an As vacancy near the interface of Al2O3 on cation-terminated In0.5Ga0.5As(001), 2.0 Å into the In0.5Ga0.5As from interface 1, the upper cation-terminated (001) face of In0.5Ga0.5As against Al2O3, at a site bonded to 2 Ga + 2 In by HISS (remark: one site in one model; one charge is only metastable; includes a wider rearrangement of the stack; not converged with the cell's size; the same calculation in HSE06 missed its lab check) → transition level above valence band of In0.5Ga0.5As (-1/-3) 1.89 eV, transition level above valence band of In0.5Ga0.5As (-2/-3) 1.53 eV